DFT results

PW91 run on CoPdNi, thin (112̄0)-oriented layer, t ≈ 8 Å, outermost Pd atoms replaced with In finished: density of states within about 0.2 eV of the Fermi level = 1.218 states/eV per atom, spin polarisation near the Fermi level = -65.87 %, largest spin moment on one atom = 1.900 μB
MACE-MPA-0 (machine-learned potential) run on AlInO₃ in R3c finished: elastic constant C44 = 84.39 GPa, Poisson's ratio (Hill average) = 0.269, longitudinal speed of sound in a polycrystal = 6.954 km/s, transverse speed of sound in a polycrystal = 3.909 km/s, elastic Debye temperature = 590.3 K
HSE06@PBE run on alumotantite (aluminum tantalate), neutral missing O atom (VO) (next to 1 Al and 2 Ta), 48 atoms/cell finished: computed widest gap near the Fermi level = 3.103 eV, computed gap between filled and empty levels = 1.543 eV
rVV10 run on MgZn₃O₄ in I4̄2m, Ni substitutional on Zn (NiZn) (site 1 of 2), 1 out of 12 finished: net spin moment of the cell = 2.074 μB, largest spin moment on one atom = 1.539 μB
HSE run on 4H-SiC in P63mc finished: computed widest gap near the Fermi level = 3.238 eV, computed gap between filled and empty levels = 3.238 eV [experiment: band gap = 3.2 eV (4H, 298 K)]
BLYP run on thenardite (Na2SO4) in Fddd, neutral S vacancy, 28-atom cell finished: net spin moment of the cell = 6 μB, largest spin moment on one atom = 1.231 μB
GGA-PBEsol run on MgTaNbO₆ (100) surface in P4̄2₁m, 7.1 Å thick finished: electron affinity = 5.14 eV
GGA-PBEsol run on HfTi₃Si₈ in Amm2, neutral missing Ti atom (VTi) (site 2 of 2), 36-site supercell, all Δμ = 0 relative to the elemental phases finished: formation energy = 2.98 eV
r²SCAN run on Sn₂SiGeO₈ in Immm (remark: doubtful: it includes the strain energy of another functional's geometry) finished: formation energy = -1.99 eV/atom
GGA-PBEsol run on low cristobalite (silica), (001) slab, 5.3 Å thick finished: ionization potential = 7.93 eV [experiment: SiO2 (amorphous): ionisation energy = 9.4 eV]
GGA-PBE run on Ga₂SeS, two-dimensional (2D) nanosheet (remark: doubtful) finished: electron affinity = 3.93 eV
LDA run on indium arsenide (InAs), thin (110)-oriented layer, ~11 Å thick finished: ionization potential = 4.96 eV
PET-OMAD-S (machine-learned potential) run on In3PAs2 in Imm2 (remark: without LO-TO splitting) finished: highest zone-center phonon = 309 cm-1
HSE run on GST124 (GeSb₂Te₄) in R3m, two-dimensional (2D) nanosheet, 1-layer-thick film finished: computed band gap = 0.60 eV
HSE06@PBE run on Al₅InN₆ (101̄0) surface in P31m, 4.8 Å thick finished: computed band gap = 2.83 eV
r²SCAN run on LuNi₄P₂ (001) surface in P4₂/mnm, 8.9 Å thick (remark: doubtful: it includes the strain energy of another functional's geometry) finished: surface energy = 2.01 J/m2
GGA-PBEsol run on Ni₉Al₂Ge in P3̄m1 finished: largest spin moment on one atom = 0.179 μB
LDA run on TiMoSi₂ (100) surface in Pmn2₁, 7.9 Å thick finished: work function = 4.56 eV
PET-OMat-S (machine-learned potential) run on pyrite-type CdSe₂ finished: volume = 25.8 Å³/atom
LDA run on InGa₄As₅ (100) surface in I4̄, 18.2 Å thick finished: electron affinity = 4.23 eV
PET-MAD-S 1.6 (machine-learned potential) run on InGa₂Al₂As₅ in R3m (remark: without LO-TO splitting) finished: highest zone-center phonon = 378 cm-1
GGA-PBEsol run on palladium (Pd) in Fd3̄m, (001) slab, 4.8 Å thick finished: work function = 5.01 eV [experiment: Pd (Fm-3m): work function = 4.99 eV (value at 0 K, vacuum thermionic emission)]
HSEsol run on 1T-SnSe2 in P-3m1 finished: computed smallest direct gap = 1.488 eV [experiment: smallest direct gap = 1.62 eV (CdI2 type (C6), direct transition, optical absorption)]
GGA-PBE run on tellurium trioxide (TeO₃) in Pnma, (100) slab, 5.3 Å thick finished: mean distance to the nearest neighbour = 1.867 Å, distance between the film's outermost nuclei = 5.392 Å, shortest distance between two atoms = 1.785 Å
PBE0@PBE run on Hf3S4Se2 in Cm, sheet, 1 layer finished: ionization potential = 6.71 eV
r²SCAN run on half-Heusler LuAuSn (110) surface, 4.7 Å thick (remark: doubtful: it includes the strain energy of another functional's geometry) finished: surface energy = 1.23 J/m2
GGA-PBE run on HfCoSi in F4̄3m finished: volume = 16.1 Å³/atom
GGA-PBEsol run on Mg₂TeSe in P4̄m2, Br substitutional on Te (BrTe), 1 out of 8 finished: computed gap between filled and empty levels = 0.000 eV
GGA-PBE run on EuSrO2 in P4/mmm, (110) surface, 10.3 Å film finished: density of states within about 0.2 eV of the Fermi level = 0.622 states/eV per atom, spin polarisation near the Fermi level = 81.91 %, largest spin moment on one atom = 6.576 μB
LAK run on NiCuAl₃ in P3m1 finished: density of states within about 0.4 eV of the Fermi level = 0.199 states/eV per atom
PBE0 run on ZrSnS₃Se in P3m1 finished: computed widest gap near the Fermi level = 2.157 eV, computed gap between filled and empty levels = 2.157 eV
GGA-PBE run on BaSrScNbO₆ in P4/nmm (remark: doubtful: the cell and its end members may not have kept one structure) finished: energy of mixing from Ba2ScNbO6 and Sr2ScNbO6 in the P4/mmm structure = 3.368 meV/atom